DFT results

Q: What does r²SCAN give for defect complex V_O + 2 H near the heterointerface of an amorphous HfO2 film on amorphous In3GaZn2O8 (0.5 angstroms inside the In3GaZn2O8 (amorphous) from interface 1) (remark: one site in one model; not checked against measurements)?
A: The binding energy relative to 2 separated H interstitials 6.3 Å deep in amorphous In3GaZn2O8 (positive for binding), with the Fermi level at the a-In3GaZn2O8 CBM is -0.70 eV.